Simulation summary

| Compound | System | Theory | Remark | Q_Bader of Si (ground state) [e] | Atoms-in-molecules (AIM) charge on Si with the core vacancy present and its charge counted [e] |
|---|---|---|---|---|---|
| Si(100)-(2×1), with one F on each dimer atom | surface Si atom (bonded to F and 2 Si, and to F of the adsorbate; 1.5 Å below the adsorbate-free surface's top heavy atom) beside reacted hexafluorobutadiene (split into C4F5 (on Si) and F (on Si)), coverage 0.85 per nm² | r2SCAN on r2SCAN+rVV10 geometries | other products may be lower | 1.43 | 0.90 |